| formula | symmetry | system | theory | remark | result |
|---|---|---|---|---|---|
| LiCa2AgCl6 | R3 | - | N12 | - | median energy of the optical transitions 9.063 eV |
| Ca2ZrTiO6 | P4/mmm | - | TM | - | median energy of the optical transitions 6.503 eV |
| CuGaO<sub>2</sub> (copper gallium oxide) | Pna2<sub>1</sub> | under uniaxial strain of -2.4% in the [001] direction | mBJ | - | median energy of the optical transitions 6.306 eV |
| Cu2ZnGeS4 | Pmn21 | at 12 GPa | Hartree-Fock | - | median energy of the optical transitions 14.86 eV |
| AgAuS | Ima2 | - | SCAN+rVV10 | doubtful: the cell isn't fully relaxed | median energy of the optical transitions 3.795 eV |
| Pb<sub>2</sub>GeO<sub>4</sub> (lead orthogermanate) | I4/mmm | - | LAK | - | median energy of the optical transitions 6.592 eV |
| PbSnMgTe<sub>3</sub> | C2 | - | DFT-HSE06 | - | median energy of the optical transitions 2.784 eV |
| CdSnCl<sub>6</sub> | R-3 | at the lattice parameters of CdRhCl<sub>6</sub> | DFT-PBEsol | - | median energy of the optical transitions 7.668 eV |
| Mg<sub>2</sub>FeH<sub>6</sub> (magnesium iron hydride) | Fm-3m | - | DFT (LDA) | - | median energy of the optical transitions 7.303 eV |
| TiZr<sub>2</sub>S<sub>5</sub>Se | Cm | (001) biaxial strain, ε = -0.75% | rev-vdW-DF2 | - | median energy of the optical transitions 2.332 eV; energy relative to the unstrained cell 0.770 meV/atom; mean in-plane stress, positive in tension -0.646 GPa |
| zincblende magnesium selenide | F-43m | (001) biaxial strain, ε = -1.5% | mTASK | - | median energy of the optical transitions 9.378 eV |
| GeH4 | I-43m | - | HLE17 | - | median energy of the optical transitions 9.816 eV |
| CaHF | P4/nmm | - | mBJ | - | median energy of the optical transitions 11.73 eV |
| LuBiSi2O7 | C2 | - | DFT-PBEsol | - | median energy of the optical transitions 8.462 eV |
| Pb3GeSe4 | I4/mmm | on the lattice of Pb3SnSe4 | DFT-r2SCAN | - | median energy of the optical transitions 2.592 eV |
| YbFCl | P4/nmm | at 3 gigapascals | HSE06+BSE | - | median energy of the optical transitions 10.17 eV |
| SeO<sub>2</sub> (selenium dioxide) | Pmc2<sub>1</sub> | - | rev-vdW-DF2 | doubtful: it relaxed to a cell whose proportions differ from the given one's by over 8% | median energy of the optical transitions 6.246 eV |
| Ba<sub>3</sub>ZnO<sub>4</sub> | Amm2 | - | DFT-PBEsol | - | median energy of the optical transitions 6.835 eV |
| BaZn<sub>2</sub>As<sub>2</sub> | P-3m1 | (0001) biaxial strain, ε = +1% | HSE06+BSE | - | median energy of the optical transitions 2.965 eV |
| Mg<sub>3</sub>Al<sub>2</sub>P<sub>4</sub> | C2/c | at 3 gigapascals | DFT-r2SCAN | - | median energy of the optical transitions 4.969 eV |
| Mg<sub>2</sub>SnSiN<sub>4</sub> | I-42m | under uniaxial strain of +0.5% in the [001] direction | DFT-PBEsol | - | median energy of the optical transitions 6.758 eV; energy relative to the unstrained cell 0.139 meV/atom; uniaxial stress, positive in tension 0.828 GPa |
| Rb<sub>2</sub>Ag<sub>2</sub>ZrSe<sub>4</sub> | C222 | - | LAK | - | median energy of the optical transitions 5.571 eV |
| YInCl6 | C2/c | - | r2SCAN+D3(BJ) | - | median energy of the optical transitions 9.258 eV; energy relative to the C2 order -5.689 meV/atom |
| HfSe<sub>3</sub> (hafnium triselenide) | P2<sub>1</sub>/m | (001) biaxial strain, ε = -2% | r2SCAN+D3(BJ) | - | median energy of the optical transitions 4.224 eV; energy relative to the unstrained cell 8.583 meV/atom; mean in-plane stress, positive in tension -2.997 GPa |
| MgB2GeO6 | R-3 | - | r2SCAN+rVV10 | - | median energy of the optical transitions 12.85 eV |
| Au<sub>2</sub>HgSiSe<sub>4</sub> | Pmn2<sub>1</sub> | - | DFT-r2SCAN | - | median energy of the optical transitions 4.238 eV |
| InBiSb<sub>2</sub>S<sub>3</sub>Te<sub>3</sub> | Pm | - | rev-vdW-DF2 | - | median energy of the optical transitions 1.877 eV |
| Cl8 Pb1 Sr1 Zn2 | I-4, No. 82 | constrained to the SrCaZn2Cl8 lattice | DFT-r2SCAN | - | median energy of the optical transitions 9.217 eV |
| Cs<sub>3</sub>SF | Pm-3m | at the lattice parameters of Rb<sub>3</sub>SF | DFT-r2SCAN | - | median energy of the optical transitions 7.809 eV |
| MgAl<sub>2</sub>SnO<sub>6</sub> | P-3m1 | - | SCAN+rVV10 | - | median energy of the optical transitions 10.35 eV |
| GaAl<sub>2</sub>B<sub>2</sub>P<sub>5</sub> | R3m | at the lattice parameters of GaAl<sub>2</sub>B<sub>2</sub>As<sub>5</sub> | DFT-r2SCAN | - | median energy of the optical transitions 4.895 eV |
| WAlO<sub>4</sub> | C2/m | - | MGGAC | - | median energy of the optical transitions 6.199 eV |